Calculated properties

Q: What does r2SCAN give for LiMnSiO4 (space group #74)?
A: The ΔEf is -2.48 eV/atom.